DFT results

Crystal  System  Functional  Mean density of states in a window of roughly ±0.4 eV centred on EF [states/eV per atom]  Near-EF spin polarization [%]  Total spin moment ms of the cell [μB]  Highest spin moment of any atom [μB]
NiAs-type chromium(II) telluride  I substitutional on Te (I_Te), 5.56% I  DFT (PBEsol)  0.670  33.80  63.75  3.380